electron-induced heterolytic cleavage ReS3 → ReS2⁺ + S⁻ in the gas phase
functional: CCSD(T)//ωB97X-D3(BJ)
remark: not checked against measurements; some of this molecule's thresholds have a large triples correction; a ground state's spin is unsure
thermochemical reaction threshold ΔE(0 K): 11.24 eV

gas-phase ion-pair formation e⁻ + AlCl(NEtMe) → AlCl⁻ + NEtMe⁺ (rearranged) + e⁻
functional: PBE0-D3(BJ)//ωB97X-D3(BJ)
remark: not checked against measurements
thermochemical reaction threshold ΔE(0 K): 6.90 eV